Calculated properties

[transition-state theory on RPBE//r²SCAN+rVV10] α-cristobalite SiO2(101) with 4.9 single silanols per nm², reaction O-GaEt2* + O3 → O-GaEt(CH2CH2-OOOH)* (oxidant's insertion; following O-H* + GaEt3 → O-GaEt2* + C2H6; the grafted Ga is bonded to one O and one OH of the surface), 1.63 nm² cell (remark: not checked against measurements; a higher saddle may lie on the way; a lower path may exist; one determinant describes ozone poorly): common logarithm of the barrier-crossing frequency per free site, in s⁻¹, from the gas at 1 Torr and 100 °C = -0.4, common logarithm of the barrier-crossing frequency per free site, in s⁻¹, from the gas at 1 Torr and 200 °C = 0.1, common logarithm of the barrier-crossing frequency per free site, in s⁻¹, from the gas at 1 Torr and 300 °C = 0.4, common logarithm of the barrier-crossing frequency per free site, in s⁻¹, from the gas at 1 Torr and 400 °C = 0.7